[PET-OMat-S (machine-learned potential)] Zn3InAlSe5S (space group R3): GH = 22.23 GPa, Hill Young's modulus EH = 56.14 GPa, c11 = 66.59 GPa, c12 = 27.07 GPa, c13 = 19.41 GPa, c33 = 91.96 GPa
[HSE06 hybrid DFT] BaTiRhP2 (space group F222): average volume per atom = 20.5 Å3/atom
[PET-OMat-S (machine-learned potential)] CaPtGaAl2 (space group I4mm): lowest optical-branch frequency at the BZ center (negative for an imaginary mode) = 99.66 cm^-1
[HSE06 hybrid DFT] ordered Sr0.5Ca0.5IrFeGe2 (space group C222): calculated bandgap = 0.00 eV
[DFT (PBEsol)] RbOsF6 (space group R-3m) (remark: doubtful): direction-averaged hole mass mh (harmonic mean) = 7.334 m₀
[PBE0] hexagonal Al4SiC4, [1-100] axis strained by +3%, remaining dimensions unchanged: lowest optical-branch frequency at the BZ center (negative for an imaginary mode) = 84.34 cm^-1
[optB88-vdW] cubic antiperovskite Ca3AuN (remark: without LO-TO splitting): ω_max(Γ) = 317 cm^-1
[DFT-LDA] GaAlSSe2 (space group Cc): average volume per atom = 22.7 Å3/atom